Simulation summary

According to r²SCAN, Nb3Co2Cu (P-3m1) (-1% strain applied along the [11-20] axis) has a mean ε_trans of 0.334 %.
At the HSE level, LiSr2AgO4 (P4/mmm) (+1.5% strain applied along the [001] axis) shows a mean ε_trans of -0.149 %.
At the r²SCAN level, GaSb (R-3m) (-1% strain applied along the [0001] axis) shows a mean ε_trans of 0.198 %.
According to r²SCAN, Co2NiGe2 (R3m) (-1.6% strain applied along the [11-20] axis) has a mean ε_trans of 0.668 %.
At the r²SCAN level, rhombohedral LiNbO3 (R3c) (-1.2% strain applied along the [0001] axis) shows a mean ε_trans of 0.324 %.
At the r2SCAN+D3(BJ) level, Sb4Se3 (R-3m) (+1% strain applied along the [1-100] axis) shows a mean ε_trans of -0.448 %.
At the r²SCAN level, SrIrCuZn (R3m) (-0.5% strain applied along the [1-100] axis) shows a mean ε_trans of 0.139 %.
According to r²SCAN, ordered AlAs0.5Sb0.5 (P-4m2) (-1% strain applied along the [110] axis) has a mean ε_trans of 0.325 %.
According to HSE, PbTe (P6_3/mmc) (+0.8% strain applied along the [11-20] axis) has a mean ε_trans of -0.240 %.
According to r²SCAN, In2Al5P3As4 (R3m) (-1.5% uniaxial strain along [0001]) has a mean ε_trans of 0.321 %.
According to r²SCAN, TaNbCuAl3 (R3m) (+2% uniaxial strain along [1-100]) has a mean ε_trans of -0.342 %.
According to r²SCAN, BaTiF6 (R-3m) (+2.4% strain applied along the [11-20] axis) has a mean ε_trans of -0.558 %.
According to r²SCAN, ordered Ge0.5Si0.5C (R3m) (-0.5% strain applied along the [0001] axis) has a mean ε_trans of 0.040 %.
At the r²SCAN level, NiCu2 (P-3m1) (+1.5% uniaxial strain along [11-20]) shows a mean ε_trans of -0.463 %.
At the r²SCAN level, ordered Ba0.5Sr1.5Zn (P4mm) (+2% strain applied along the [001] axis) shows a mean ε_trans of -0.316 %.
At the r2SCAN+D3(BJ) level, HfSnS2Se2 (Cm) (-4.5% strain applied along the [001] axis) shows a mean ε_trans of 1.146 %.
According to r²SCAN, MnIn (P6/mmm) (+1% uniaxial strain along [11-20]) has a mean ε_trans of -0.203 %.
According to r²SCAN, HfTiSi (P4/nmm) (+2.4% strain applied along the [110] axis) has a mean ε_trans of -0.466 %.
According to r2SCAN+D3(BJ), Sb4Se4BrCl3 (P3m1) (-1.2% uniaxial strain along [1-100]) has a mean ε_trans of 0.401 %.
At the r²SCAN level, trirutile MgBi2O6 (+3% strain applied along the [001] axis) shows a mean ε_trans of -0.998 %.
According to HSE, Pb3CdSnS5 (R3m) (+1% strain applied along the [0001] axis) has a mean ε_trans of -0.325 %.
According to r2SCAN+rVV10, GeSb2Se4 (R-3m) (-1.5% strain applied along the [0001] axis) has a mean ε_trans of 0.285 %.
At the r²SCAN level, SrTe (P6_3/mmc) (+1.2% strain applied along the [11-20] axis) shows a mean ε_trans of -0.318 %.
According to r²SCAN, La6InAgZn4 (I4/mmm) (+1.2% strain applied along the [001] axis) has a mean ε_trans of -0.464 %.